sX-LDA predicts that La3AlO in Pm-3m, cubic (strained +2.25% in shear between [110] and [001]) has a calculated E_gap of 0.00 eV.

HISS gives niobium nitride in P-62m, hexagonal a calculated E_gap of 0.00 eV. In experiments on NbN (δ, cubic, Fm-3m), the band gap is 0 eV (a metal, no gap).